First-principles data

Li2MnO4V (space group Imma) was studied in r2SCAN+rVV10, where its net magnetization equals 0.00 μB/atom. Co4Li2O5 (space group I-4m2) was studied in DFT (r2SCAN), where its net magnetization equals 0.00 μB/atom. Na3Li2BO4 (space group C2/c) was studied in DFT-PBE, where its net magnetization equals 0.00 μB/atom. Within r2SCAN+U, Ca4NiO5 (space group R-3m) is found to have a net magnetization of 0.00 μB/atom.